LAK on r2SCAN geometries predicts that a Zn atom (bonded to 4 O at 1.91 to 2.06 Å) in amorphous InGaZnO4 of low density (5.53 g/cm³) (defect-free, quenched sample 6) (remark: such values missed their lab check; a learned potential made the glass) has a ⁶⁷Zn quadrupole coupling constant (C_Q) of -24.1 MHz.